Simulation summary

compound & case & method & remark & result \\
\hline
otherwise hydrogen-terminated Si(001) 2x1 surface & reaction B2H6(g) → BH3* + BH3(g) (dissociative adsorption; one BH3 stays on the C atom) at the two atoms of one dimer (bare Si and bare C), 2.36 nm² slab cell & rev-vdW-DF2//r2SCAN+rVV10 & not checked against measurements; other bonds change too & energy of reaction between isolated reactants and isolated products -0.44 eV \\
the aqueous oxidation of the Si-Si bond of SiH2(OH)-SiH3 (a cluster model of silicon) by peracetic acid & 3 further explicit waters, etchant at 1 mol/L, multistep oxidation & PBE0-D3(BJ)/SMD//B3LYP-D4 & this method missed its lab check; in ωB97M-V/SMD it lies below a neighboring minimum, so is no barrier from that side & Gibbs activation energy ΔG‡ of TS1 measured from the separate reactants (2 H transfers with formation of the Si-O bond, 25 °C) 60.8 kJ/mol \\
amorphous In-Ga-Zn-O (In:Ga:Zn = 10:1:1) & O atom (bonded to 4 In at 2.15 to 2.19 Å), pristine structure from quench run 2 & HSE06 on r2SCAN geometries & such values missed their lab check; a learned potential made the glass & NQCC C_Q for ¹⁷O -1.69 MHz \\
free-standing GaS monolayer with an S adatom & - & hybrid DFT (HSE06) & the defect holds the carrier little better than the perfect sheet does; the same atoms are lower as another defect; a charge is only barely stable; such values missed their lab check & (−/2−) level relative to the valence band maximum 3.77 eV; (−/2−) level's depth below the conduction band minimum -0.53 eV; charge-state transition energy E(-1/-2) on the absolute vacuum scale -3.01 eV \\